Computed values

Task: estimate the r2SCAN result for CeRh2Sn (Amm2).
Answer: colour CIELAB (L*) 80, colour CIELAB (a*) -1, colour CIELAB (b*) 0.00 and colour CIELAB (C*) 1

Q: What does r2SCAN give for Mg2Pd3Zn3 (Pmmm)?
A: The colour CIELAB (L*) is 86, the colour CIELAB (a*) is 4, the colour CIELAB (b*) is 22 and the colour CIELAB (C*) is 23.

Task: estimate the r2SCAN result for La2TiRh3As4 (P-4m2).
Answer: colour CIELAB (L*) 73, colour CIELAB (a*) 3, colour CIELAB (b*) 5 and colour CIELAB (C*) 6

Q: What does r2SCAN give for CrSi (P4/nmm)?
A: The colour CIELAB (L*) is 74, the colour CIELAB (a*) is 3, the colour CIELAB (b*) is 6 and the colour CIELAB (C*) is 7.